| compound | system | theory | remark | result |
|---|---|---|---|---|
| gas-phase reaction WCl → W + Cl | - | CCSD(T)//PBE0-D3(BJ) | a ground state's spin is unsure | bond dissociation enthalpy at 298 K 398.6 kJ/mol |
| gas-phase reaction GaCl2(NEtMe) → GaCl(NEtMe) + Cl | - | ωB97M-V//PBE0-D3(BJ) | not checked against measurements | bond dissociation enthalpy at 298 K 422.6 kJ/mol; Gibbs energy of reaction at 298 K and 1 bar 383 kJ/mol; Gibbs energy of reaction at 500 K and 1 bar 356 kJ/mol; Gibbs energy of reaction at 700 K and 1 bar 328 kJ/mol |
| gas-phase reaction AsH → As + H | - | r²SCAN-D4//PBE0-D3(BJ) | - | bond dissociation enthalpy at 298 K 278.3 kJ/mol |
| gas-phase reaction Hf(MeCp)2Me(OMe) → Hf(MeCp)2(OMe) + Me | - | ωB97M(2)//PBE0-D3(BJ) | not checked against measurements | bond dissociation enthalpy at 298 K 280.6 kJ/mol |
| gas-phase reaction Ge(NH2)2 → Ge(NH2) + NH2 | - | CCSD(T)//PBE0-D3(BJ) | not checked against measurements | bond dissociation enthalpy at 298 K 350.3 kJ/mol |
| gas-phase reaction Co(MeCp)(CO)2 → Co(MeCp)(CO) + CO | - | ωB97M-V//PBE0-D3(BJ) | this method missed its lab check; unsure, as CCSD(T) disagrees | bond dissociation enthalpy at 298 K 116.1 kJ/mol; Gibbs energy of reaction at 298 K and 1 bar 65 kJ/mol; Gibbs energy of reaction at 500 K and 1 bar 30 kJ/mol; Gibbs energy of reaction at 700 K and 1 bar -4 kJ/mol |
| gas-phase reaction BiH2(CF3) → BiH2 + CF3 | - | PBE0-D3(BJ) | not checked against measurements | bond dissociation enthalpy at 298 K 193.7 kJ/mol; reaction entropy at 298 K and 1 bar 157 J/(mol K) |
| the gas-phase reaction WCl5(OiPr) → WCl4(OiPr) + Cl | - | PBE0-D3(BJ) | - | bond dissociation enthalpy at 298 K 228.9 kJ/mol; reaction entropy at 298 K and 1 bar 142 J/(mol K) |
| gas-phase reaction BeEt2 → BeEt + Et | - | ωB97M-V//PBE0-D3(BJ) | not checked against measurements | bond dissociation enthalpy at 298 K 373.4 kJ/mol; Gibbs energy of reaction at 298 K and 1 bar 321 kJ/mol; Gibbs energy of reaction at 500 K and 1 bar 284 kJ/mol; Gibbs energy of reaction at 700 K and 1 bar 247 kJ/mol |
| the gas-phase reaction PbH4 → PbH3 + H | - | PBE0-D3(BJ) | - | bond dissociation enthalpy at 298 K 269.4 kJ/mol; reaction entropy at 298 K and 1 bar 126 J/(mol K) |
| the gas-phase reaction AsMe2(OSiMe3) → AsMe2 + OSiMe3 | - | r²SCAN-D4//PBE0-D3(BJ) | not checked against measurements | bond dissociation enthalpy at 298 K 342.9 kJ/mol |
| gas-phase reaction ZnH(NH2) → Zn(NH2) + H | - | r²SCAN-D4//PBE0-D3(BJ) | - | bond dissociation enthalpy at 298 K 333.9 kJ/mol |
| gas-phase reaction GeCl3(OMe) → GeCl2(OMe) + Cl | - | ωB97M(2)//PBE0-D3(BJ) | - | bond dissociation enthalpy at 298 K 384.4 kJ/mol |
| the gas-phase reaction SiMe3(NC4H8) → SiMe3 + NC4H8 | NC4H8: pyrrolidino | r²SCAN-D4//PBE0-D3(BJ) | not checked against measurements | bond dissociation enthalpy at 298 K 355.1 kJ/mol |
| gas-phase reaction GaMe2(OtBu) → GaMe2 + OtBu | - | CCSD(T)//PBE0-D3(BJ) | not checked against measurements | bond dissociation enthalpy at 298 K 415.7 kJ/mol |
| gas-phase reaction SiF → Si + F | - | PBE0-D3(BJ) | - | bond dissociation enthalpy at 298 K 575.6 kJ/mol; reaction entropy at 298 K and 1 bar 101 J/(mol K) |